Hf3TiN2 (space group Amm2) | PBE | computed energy gap 0.00 eV